First-principles data

Task: estimate the r2SCAN result for Ti6Si2B (space group P-62m).
Answer: magnetization M 0.00 μB per atom

Task: estimate the LDA result for CoTiTe (space group F-43m).
Answer: magnetization M 0.00 μB per atom

Q: What does r2SCAN give for GeSb2Te4 (space group Pnma)?
A: The magnetization M is 0.00 μB per atom.

Q: What does r2SCAN give for Ba3Al2Sb4 (space group Fdd2, No. 43)?
A: The magnetization M is 0.00 μB per atom.